{"compound": "reaction Ir(EtCp)(cod)* + H* → Ir(cod)* + EtCpH* on Ir(100)", "system": "EtCpH: 1-ethylcyclopentadiene, cod: 1,5-cyclooctadiene", "method": "optB88-vdW//rev-vdW-DF2", "remark": "the same calculation in rev-vdW-DF2 missed its lab check; the path may rise further; only an estimate, as no saddle converged", "reaction barrier referenced to the separately adsorbed reactants [eV]": 0.45}